Calculated properties

Q: What does r2SCAN meta-GGA give for Al$_2$InP$_2$Sb in Cm?
A: The isotropic aggregate V$_S$ is 3.152 km/s and the Debye characteristic temperature from elastic data is 357.9 K.

Task: estimate the GGA-PBEsol result for MgPb4Se4S in Immm.
Answer: isotropic aggregate V$_S$ 1.979 km/s and Debye characteristic temperature from elastic data 220.2 K

Q: What does GGA-PBEsol give for strontium platinum oxide (Sr$_2$PtO$_4$) in Imma?
A: The isotropic aggregate V$_S$ is 1.643 km/s and the Debye characteristic temperature from elastic data is 221.4 K.

Task: estimate the HISS result for Al$_2$Na$_2$OSe$_3$ in C2.
Answer: isotropic aggregate V$_S$ 2.264 km/s and Debye characteristic temperature from elastic data 268.9 K

Task: estimate the GGA-PBEsol result for CaZnSiTe4 in I-4.
Answer: isotropic aggregate V$_S$ 1.154 km/s and Debye characteristic temperature from elastic data 121.4 K

Q: What does HISS+SOC give for barium calcium bismuth oxide (BaCa$_4$Bi$_2$O$_2$) in Pmm2?
A: The isotropic aggregate V$_S$ is 2.227 km/s and the Debye characteristic temperature from elastic data is 248.3 K.

Task: estimate the PET-OMAD-S (machine-learned potential) result for intermetallic ScHfZr$_3$ in Cm.
Answer: isotropic aggregate V$_S$ 1.852 km/s and Debye characteristic temperature from elastic data 221.3 K

Task: estimate the GGA-PBEsol result for SnKSe$_2$S in P$\bar{1}$.
Answer: isotropic aggregate V$_S$ 1.399 km/s and Debye characteristic temperature from elastic data 150.4 K

Task: estimate the GGA-PBEsol result for intermetallic TiIrRhPt in Pmmm.
Answer: isotropic aggregate V$_S$ 3.320 km/s and Debye characteristic temperature from elastic data 453.8 K

Q: What does GGA-PBEsol give for Zn$_3$MgSTe$_3$ in Amm2?
A: The isotropic aggregate V$_S$ is 1.998 km/s and the Debye characteristic temperature from elastic data is 222.6 K.

Task: estimate the EAM (force field) result for NiCu2Ag in P2/m.
Answer: isotropic aggregate V$_S$ 1.516 km/s and Debye characteristic temperature from elastic data 215.8 K

Task: estimate the PET-OMAD-S (machine-learned potential) result for tin platinum oxide (SnPt$_3$O$_8$) in C2/m.
Answer: isotropic aggregate V$_S$ 2.928 km/s and Debye characteristic temperature from elastic data 438.1 K

Q: What does GGA-PBEsol give for SnHfGe$_2$O$_8$ in C2/m?
A: The isotropic aggregate V$_S$ is 3.878 km/s and the Debye characteristic temperature from elastic data is 580.9 K.

Task: estimate the MACE-MPA-0 (machine-learned potential) result for Rh$_2$Zn$_2$InScO$_8$ in C2/m.
Answer: isotropic aggregate V$_S$ 2.812 km/s and Debye characteristic temperature from elastic data 410.6 K

Task: estimate the GGA-PBEsol result for SnSi$_3$GeO$_9$ in C2.
Answer: isotropic aggregate V$_S$ 3.720 km/s and Debye characteristic temperature from elastic data 544.1 K

Task: estimate the GGA-PBEsol result for intermetallic NbTa$_2$Ru$_3$ in Cmmm.
Answer: isotropic aggregate V$_S$ 2.289 km/s and Debye characteristic temperature from elastic data 307.6 K